gaseous IrOF, name: fluorooxoiridium
functional: binary-encounter-Bethe (BEB) theory on Hartree-Fock orbitals with an ωB97M-V threshold
remark: not checked against measurements; Hartree-Fock's electronic state may differ from DFT's
electron-impact ionization rate constant (Maxwellian EEDF, T$_{e}$ = 2 eV): 8.7e-17 m³/s
electron-impact ionization rate constant (Maxwellian EEDF, T$_{e}$ = 3 eV): 8.2e-16 m³/s
electron-impact ionization rate constant (Maxwellian EEDF, T$_{e}$ = 5 eV): 6.2e-15 m³/s
electron-impact ionization rate constant (Maxwellian EEDF, T$_{e}$ = 10 eV): 3.7e-14 m³/s